Calculated properties

PBEsol+U predicts that the strontium cadmium oxide Sr2CdO3 (Immm, orthorhombic) has a hole effective mass (harmonic mean over directions) of 1.440 m_e.